Calculated properties

When rhombohedral bismuth scandium oxide (BiScO3) (R3c, no. 161) (-1.5% biaxial strain in the (0001) plane) is calculated with GGA-PBEsol (remark: doubtful), the shortest distance from Bi to its first shell of neighbours is 2.331 Å.